Computed values

## Cu in Fm-3m, H-O pair (interstitial H and interstitial O), 108-site supercell, 3.60 Å apart, sharing 1 host neighbour, H beside 6 Cu, O beside 6 Cu
r2SCAN results
remark: not checked against measurements
pair binding energy (positive when binding is favorable): -0.066 eV